DFT results

According to harmonic transition-state theory on rev-vdW-DF2, the reaction MoO2Cl2* + H* → MoO2Cl* + HCl* on Mo(321) precovered with 10.8 H per nm² (1.11 nm² cell) (remark: this method missed its lab check on clean surfaces' barriers; a pose with a barely broken bond is lower; an adsorbed state may be short-lived; it may split as it lands; the layer rearranges into a higher form than its reference, and a lower one may exist; only an estimate, as no saddle converged; may be too fast, as any rise to the separated fragments isn't counted) has a log10 of the site-normalized forward rate constant in s⁻¹ at unit coverages, 200 °C of -7.4, a log10 of the site-normalized forward rate constant in s⁻¹ at unit coverages, 300 °C of -3.6 and a log10 of the site-normalized forward rate constant in s⁻¹ at unit coverages, 400 °C of -0.9. At the r2SCAN with semicore states level, an O atom (bonded to 3 Ga at 1.84 to 1.99 Å) in amorphous ternary oxide containing gallium and zinc in a mole ratio of 2 to 1 (quenched structure 1, no defects) (remark: such values missed their lab check; a learned potential made the glass) shows a nuclear quadrupole coupling constant C_Q of ¹⁷O of 6.74 MHz. According to r2SCAN+rVV10, the etch step (*Si)GeH2F + HCl(g) → *SiH + GeH2ClF(g) (HCl breaking the last Ge-Si back bond) on H/Si(111) at a coverage of one H on every top-layer Si atom (1.15 nm² slab model) (remark: its k-points omit Γ, so the gap may be too wide) has a lowest unoccupied energy level of the slab relative to vacuum after the reaction step and removal of any gaseous product of -3.62 eV. At the r²SCAN level, N on O's site in amorphous In-Ga-Zn oxide (In:Ga:Zn = 1:2:1) (at an O site originally bonded to Ga at 1.95 Å, Ga at 1.98 Å, Zn at 2.03 Å, In at 2.16 Å) (remark: a learned potential made the glass; not checked against measurements, and a related check on crystals missed; one site in one model) shows an O vacancy filling energy relative to ½N₂ (q = 0 empty, q = -1 filled, EF at the CBM, negative if exothermic) of -0.05 eV and an O vacancy filling energy relative to ½N₂ (q = +2 empty, q = -1 filled, EF at the CBM, negative if exothermic) of -0.01 eV.